First-principles data

Compound & Symmetry & Case & Theory & Result \\
\hline
GaCCl & P-3m1 & - & rev-vdW-DF2 & density of states within about 0.4 eV of the Fermi level 0.128 states/eV per atom \\
PdAu & R-3m & neutral O interstitial, under +0.8% of biaxial strain in the (0001) plane ({111} on the underlying cubic axes), 32-atom cell & WC & density of states within about 0.4 eV of the Fermi level 0.609 states/eV per atom \\
hexagonal Ta-W-Co compound TaWCo$_4$ & P$\bar{6}$m2 & Fe on the Co site (site 3 of 3), 12.5% Fe & r²SCAN & density of states within about 0.4 eV of the Fermi level 1.137 states/eV per atom; spin polarisation near the Fermi level -23.90 %; net spin moment of the cell 13.14 μB; largest spin moment on one atom 2.479 μB \\
rhombohedral ordered Hf$_{0.5}$Zr$_{0.5}$C & R$\bar{3}$m & Cl on the C site, 1 in 14 & revPBE & density of states within about 0.4 eV of the Fermi level 0.184 states/eV per atom \\